Calculated properties

Formula; System; Method; Remark; Result
(0001) face of hexagonal-phase La2O3 after hydroxylation, with OH at an areal density of 10.0 nm⁻²; "C atom (in C3H7AlO; bonded to H, O and 2 C) of the adsorbed product of the step O-H* + O-AlMe(OiPr)* → (O)2Al(OiPr)* + CH4 (earlier: AlMe2(OiPr) monomer binds at O-H and loses Me as CH4), coverage 0.83 per nm²"; PBEsol ΔSCF on r²SCAN+rVV10 geometries; "not checked against measurements; one of several forms of this termination; the surface is metastable, as it has a lower form; the product may have lower forms; a little less sure, as it converged slowly"; C 1s BE shift from gas-phase DMAI (reference atom: C bonded to H, O and 2 C) -1.40 eV
free h-BN monolayer in vacuum; one impact of a neutral 25 eV H atom, incident along the normal, aimed at a point 0.1 Å from the highest B atom, on a line that passes 0.10 Å from B at the top and 1.38 Å from N at the top, slab at 0 K, depths below the host's highest atom, negative above it; r²SCAN molecular dynamics; one trajectory, not a mean; "E_k(projectile) at t = 5.7 fs 18.22 eV; E_k(projectile) at t = 6.7 fs 18.91 eV; E_k(projectile) at t = 7.8 fs 19.03 eV"
m-ZrO2; Nb_{Zr}–Vac_{O} pair, charge -2, spin 1/2, on the O site with 4 Zr at a mean 2.21 Å, about C1 symmetry, nucleus: O with 3 Zr at 2.04 to 2.17 Å, 3.55 Å from the atom with the most spin; r²SCAN on HSE06 geometries; -; spin density integrated over the atom's Voronoi cell 0.028 electrons
β-Ga2O3; Pt_{Ga}, charge -1, on the Ga site with 6 O at 1.94 to 2.07 Å, atom: Pt with 5 O at 2.02 to 2.61 Å, part of the defect; PBEsol ΔSCF on r²SCAN geometries; such values missed their lab check, which had only other elements; Pt 4f core-level shift with respect to Pt_Ga in the +1 charge state -3.87 eV